{"compound": "gas-phase dissociative electron attachment e⁻ + Si(NEt2)(OMe)3 → Si(OMe)3⁻ + NEt2", "method": "ωB97M-V//ωB97X-D3(BJ)", "remark": "not checked against measurements", "thermochemical threshold Eth(0 K) [eV]": 2.90}
{"compound": "perfect crystal of bcc Mo", "system": "pulled normal to (114) at 0 K with the lateral lattice held and no shear, in its smallest cell, which allows no slip", "method": "r²SCAN", "remark": "not checked against measurements", "theoretical tensile strength from the maximum of the normal stress–strain curve [GPa]": 41.9}
{"compound": "dissociative (e,2e) reaction of gas-phase GeN leading to N⁺ and atomic Ge", "system": "parent molecule: germanium mononitride", "method": "CCSD(T)//ωB97X-D3(BJ)", "remark": "not checked against measurements; an atom's spin-orbit lowering may be too small", "thermochemical threshold Eth(0 K) [eV]": 17.93}
{"compound": "near-interfacial oxygen vacancy in the Si4O5N2/Si(001) system", "system": "0.8 Å into the amorphous Si4O5N2 from interface 1, total charge +1, reaction: among the atoms of Si-H-Si, a step that breaks Si-H and forms N-H", "method": "r²SCAN", "remark": "one path at one site in one model; not checked against measurements", "energy of reaction (final minus initial state) [eV]": 1.42}
{"compound": "Pt(MeCp)Me3 adsorbed on Si(100)-(2×1), with one OH and one H on each dimer, and every OH on the same side of the row", "system": "0.85 intact molecules per nm²", "method": "r2SCAN+rVV10", "remark": "not checked against measurements", "E_ads (negative for stable adsorption) [eV]": -0.66}
{"compound": "SrRh2Ge2", "space_group": "I4/mmm", "system": "r2SCAN structure", "method": "r2SCAN with spin–orbit coupling", "product of bulk resistivity and electron mean free path for current along a, with constant mean free path [×10⁻¹⁶ Ω m²]": 24.1, "resistivity–mean free path product for transport along c, constant-λ approximation [×10⁻¹⁶ Ω m²]": 17.0, "ρ×λ figure of merit (constant mean free path, from the isotropic average of the conductivity tensor) [×10⁻¹⁶ Ω m²]": 21.1}
{"compound": "AlN(0001), with three F for every four top Al atoms", "system": "surface F atom (bonded to Al; level with the adsorbate-free surface's top heavy atom; one of 5 alike) beside reacted AlCl3 (split into AlCl2 (on Al and F) and Cl (on Al)), coverage 1.00 per nm²", "method": "r2SCAN+rVV10", "remark": "the slab has an unscreened polarization field; other products may be lower", "F-Al bond distance [angstrom]": 1.65}
{"compound": "nickel disilicide", "space_group": "Fm-3m", "system": "nickel vacancy (VNi)", "method": "PBEsol", "remark": "the same calculation in r2SCAN missed its lab check on diffusion in compounds; which defect holds an off-stoichiometry is unsure", "activation energy for diffusion (formation + migration), stoichiometric crystal at 300 °C [eV]": 3.03}
{"compound": "ferroelectric orthorhombic hafnium oxide", "system": "sulfur–vacancy complex (SO–VO), at the energy minimum of the migration path", "method": "PBEsol", "remark": "a rival form or path lies close; not checked against measurements", "lowest diagonal component of the elastic dipole tensor in its principal axes, for charge state +2 and a Fermi level at the valence band edge (positive if it swells the crystal) [eV]": 8.1, "second-largest principal value of the elastic dipole tensor Pij at q = +2 with the Fermi level at the valence band edge (positive sign for expansion) [eV]": 17.6, "largest elastic dipole eigenvalue at charge +2, Fermi energy at the valence-band maximum (positive if the lattice expands) [eV]": 22.6}
{"compound": "CHCHCHCHCH adsorbed on Si-terminated Mo5Si3(110)", "method": "r2SCAN+rVV10//rev-vdW-DF2", "remark": "the same calculation in rev-vdW-DF2 missed its lab check", "energy of formation from CH4(g) and H2(g) [eV]": 5.56}
{"compound": "germanium-I", "system": "nitrogen–silicon complex (NGe–SiGe), μ_tot(q = 0) = 1 μB, μ_tot(q = -1) = 0 μB", "method": "r2SCAN + one-dimensional multiphonon theory with HSE06 coupling", "remark": "from an extrapolated curve; such values missed their lab check badly, and real capture can be far faster", "direct multiphonon electron capture cross-section at 300 K, charge state 0 [cm²]": 4.2e-14}
{"compound": "Mn at the Σ5 (210)[001] symmetric tilt grain boundary in fcc Ir", "system": "taking the place of iridium atoms, 3.03 solute atoms per square nanometre", "method": "r²SCAN", "min. Mn-Ir interatomic distance, d_min [angstrom]": 2.82, "QTAIM (Bader) atomic charge of the Mn solute [e]": 1.04, "expansion normal to the boundary relative to the clean boundary [angstrom]": 0.04, "μ(Mn solute) [Bohr magnetons]": 3.98}
{"compound": "dissociation of adsorbed SiClF3 into adsorbed SiClF2 and F on the Ni/Si-terminated NiSi(111) surface", "method": "harmonic transition-state theory on RPBE//rev-vdW-DF2", "remark": "the saddle is mainly another motion than the bond's breaking; the reactant is unbound in this method, so this means little", "log10(k1/s⁻¹), forward step, T = 200 °C": 2.3, "log10(k1/s⁻¹), forward step, T = 300 °C": 3.9, "log10(k1/s⁻¹), forward step, T = 400 °C": 5.1}
{"compound": "amorphous Al2O3 with 7.2 OH per nm²", "system": "tricarbonyl(trimethylenemethane)ruthenium adsorbed on a full inhibitor layer of acetic acid (bound by AcOH + OH* → C2H3O2* + H2O; 5.4 per nm²), 1.11 nm² cell", "method": "transition-state theory on r2SCAN+rVV10", "remark": "not checked against measurements; one patch of a glass that a learned potential made; the reference layer relaxed to a lower form; the slab has a lower form; with estimated vibrations", "log10 of the molecular desorption rate constant in s⁻¹ at 150 °C": 12.3}
{"compound": "amorphous SiO2 surface bearing 4.1 OH groups per nm²", "system": "reaction O-H* + Ru(EtCp)2 → O-Ru(EtCp)* + EtCpH (Ru(EtCp)2 = bis(ethylcyclopentadienyl)ruthenium) at a full inhibitor layer of tris(dimethylamino)(methyl)silane (bound by SiMe(NMe2)3 + H* → SiC5H15N2* + C2H7N; 1.4 per nm²), less one molecule per cell,, 10 Pa gas pressure, 1.45 nm² cell", "method": "transition-state theory on r2SCAN+rVV10", "remark": "not checked against measurements; one patch of a glass that a learned potential made; the slab has a lower form; with estimated vibrations", "log10 of the desorption rate constant of the gaseous product in s⁻¹ at 250 °C": -2.7, "log₁₀ of the forward reaction rate per surface site (s⁻¹) at 250 °C, back reaction ignored": -10.2}
{"compound": "reaction Ru(acac)2(CO)2* → Ru(acac)2(CO)* + CO* on Ru(0001) precovered with 7.5 H per nm²", "system": "1.59 nm² cell, acac: acetylacetonate", "method": "harmonic transition-state theory on optB88-vdW//rev-vdW-DF2", "remark": "the same calculation in rev-vdW-DF2 missed its lab check on clean surfaces' barriers; any barrier to entering the layer is left out; may be too fast, as any rise to the separated fragments isn't counted", "log10 of the reactive sticking coefficient at 300 °C, neglecting site blocking by the layer": 0.0}
{"compound": "zinc-blende SiGe", "space_group": "F-43m", "system": "Mn on Si's site, an ordered alloy, net spin 4 μB at charge -1 and 5 μB at charge -2", "method": "DD-r2SCAN", "remark": "from an extrapolated curve; such barriers missed their lab check, and real ones can be far lower", "classical hole-capture energy barrier from the crossing of the configuration-coordinate curves, initial charge -2 [eV]": 1.43}
{"compound": "gaseous SO3⁺", "system": "doublet, cation of: sulfur trioxide", "method": "ωB97X-D3(BJ)", "zero point energy (ZPE) [eV]": 0.293}
{"compound": "Cl occupying the oxygen site in amorphous 1:4:1 In-Ga-Zn oxide", "system": "O site originally coordinated by three Ga atoms at 1.90, 1.90 and 1.92 Å", "method": "HISS", "remark": "a learned potential made the glass; not checked against measurements; one site in one model; may include the glass's own relaxation; includes a lasting rearrangement of the glass", "trap depth Ec − Et (+/−) [eV]": -0.04}
{"compound": "the gas-phase dissociation RuI2(CO)4 → RuI(CO)4 + I", "method": "r2SCAN-D4//ωB97X-D3(BJ)", "remark": "not checked against measurements", "bond dissociation energy at 0 K [eV]": 2.06}
{"compound": "the reaction SiH2I2* → SiHI2* + H* on Si-terminated ZrSi2(021) (axes c < a < b)", "method": "harmonic transition-state theory on RPBE//rev-vdW-DF2", "remark": "no saddle, as the path falls straight to the products; further bonds break past the saddle", "log10(k_rev/s⁻¹) at 300 °C, per site at unit coverages": 1.4, "log10 of the reactive sticking coefficient at 300 °C": -8.3}
{"compound": "a-In–Ga–Zn–O with cation ratio In:Ga:Zn = 1:2:1", "system": "Ga atom (bonded to 4 O; 2.87 Å from the defect) at an O vacancy holding one H (charge +1; as H on metal; the missing O was bonded to 1 In, 2 Ga and 1 Zn; nearest metals Zn at 1.9 Å, In at 2.0 Å, Ga at 2.4 Å, Ga at 2.9 Å and Ga at 3.2 Å)", "method": "r²SCAN", "remark": "such values missed their lab check; a learned potential made the glass; includes a lasting rearrangement of the glass", "⁷¹Ga QCC (C_Q) [MHz]": 17.9, "electric-field-gradient (EFG) asymmetry η": 0.42}
{"compound": "a-InZnO (In:Zn = 1:1)", "system": "O atom (bonded to 3 In and 1 Zn; 3.57 Å from the defect) at an O vacancy (charge +2; the missing O was bonded to 3 In and 2 Zn; nearest metals In at 2.0 Å, In at 2.4 Å, Zn at 2.5 Å, Zn at 2.7 Å and In at 2.7 Å)", "method": "r²SCAN", "remark": "such values missed their lab check; a learned potential made the glass", "oxygen-17 quadrupolar coupling C_Q [MHz]": -2.05, "electric-field-gradient (EFG) asymmetry η": 0.17}
{"compound": "a-In–Ga–Zn–O with cation ratio In:Ga:Zn = 4:2:3", "system": "Zn atom (bonded to 4 O; 2.33 Å from the defect) at an O vacancy holding one H (charge -1; as H on metal; the missing O was bonded to 1 In, 1 Ga and 2 Zn; nearest metals In at 1.4 Å, In at 2.1 Å, In at 2.1 Å, Zn at 3.0 Å and Ga at 3.4 Å)", "method": "HSE06 on r2SCAN geometries", "remark": "such values missed their lab check; a learned potential made the glass; metals trap two of the electrons, and in HSE06 such forms are almost never as stable as charge +1", "C_Q (e²qQ/h) of ⁶⁷Zn [MHz]": 32.1}
{"compound": "P21/c monoclinic phase of Hf0.5Zr0.5O2 with Ti dopants occupying 3.12% of cation sites", "system": "zero external stress, random alloy modelled by one Zr16Hf15TiO64 SQS", "method": "PBEsol", "remark": "not checked against measurements", "⟨ε∞⟩": 5.20}
{"compound": "excess hydrogen atom in a-Pd80Si20", "system": "single-cell value, strongest binding site, Pd neighbor distances 1.78/1.81/1.85/1.87 Å, w/o ZPE", "method": "RPBE on rescaled r2SCAN geometries", "remark": "the same calculation in r2SCAN missed its lab check on diffusion barriers; a learned potential made the glass", "absorption energy per atom at the most stable site relative to H2 gas [eV]": -0.01}
{"compound": "copper dialuminide", "space_group": "I4/mcm", "system": "indium diffusing by the vacancy mechanism, Al-site substitutional–vacancy pair, vacancy also on the Al site", "method": "PBEsol on r2SCAN geometries", "remark": "not checked against measurements", "binding energy of the solute–vacancy pair (positive values mean binding) [eV]": 0.33}
{"compound": "the gas-phase reaction BH2(NiPr2) → BH2 + NiPr2", "method": "a collision-limit estimate on r2SCAN-D4//PBE0-D3(BJ)", "remark": "not checked against measurements", "upper limit of log10 k∞ (k∞ in s⁻¹) at 200 °C": -37.0, "upper limit of log10 k∞ (k∞ in s⁻¹) at 300 °C": -27.1, "upper limit of log10 k∞ (k∞ in s⁻¹) at 400 °C": -20.2}
{"compound": "gas-phase dissociative ionization e⁻ + SiMe(NHMe) → SiMe⁺ + NHMe + 2 e⁻", "method": "PBE0-D3(BJ)//ωB97X-D3(BJ)", "remark": "not checked against measurements", "thermochemical threshold Eth(0 K) [eV]": 11.25}
{"compound": "SiO2/Si3N4 stack", "system": "N atom (bonded to 4 Si at 1.79 to 1.83 Å; 1.8 Å from the defect's centre; 5.6 Å into the amorphous Si3N4 from the interface) at a Si dangling bond (backed by three N) (charge +1; 6.4 Å into the amorphous Si3N4 from the interface) in a stack", "method": "r2SCAN ΔSCF on HSE06 geometries", "remark": "atoms' shifts narrowly missed their lab check; one small model of the interface", "N 1s core-level shift relative to the same atom in the defect-free structure [eV]": 2.09}
{"compound": "amorphous InGaZnO4 (cooled at 270 K/ps)", "system": "Zn atom (neighbours O at 1.87, 1.90 and 1.93 Å; nearest metal In at 2.99 Å; 1.94 Å from the defect) at an O vacancy (charge +2; the missing O was bonded to 1 In and 3 Zn; nearest metals Zn at 1.9 Å, Zn at 2.1 Å, In at 2.6 Å, Zn at 2.9 Å and Ga at 3.3 Å)", "method": "r²SCAN", "remark": "such values missed their lab check; a learned potential made the glass; includes a lasting rearrangement of the glass", "C_Q (e²qQ/h) of ⁶⁷Zn [MHz]": 49.4, "electric-field-gradient (EFG) asymmetry η": 0.25}
{"compound": "pristine TiN(100)", "system": "reaction Mo(NMe2)4 → C8H23MoN4* + H* (by C-H scission, on the surface's metal atoms; Mo(NMe2)4 = tetrakis(dimethylamido)molybdenum) at a full inhibitor layer of acetylacetone (enol) (bound by Hacac → C5H7O2* + ½ H2; 3.4 per nm²), 10 Pa gas pressure, 1.78 nm² cell", "method": "transition-state theory on optB88-vdW//r2SCAN+rVV10", "remark": "not checked against measurements; from a constrained structure, not a true saddle; its electronic state is in doubt; with estimated vibrations", "Arrhenius activation energy of the reaction from the adsorbed state at 250 °C [eV]": 3.51, "log10[k(250 °C)/s⁻¹] for the adsorbed precursor state reacting": -25.8, "log10 of the reaction probability per surface collision at 250 °C": -38.4}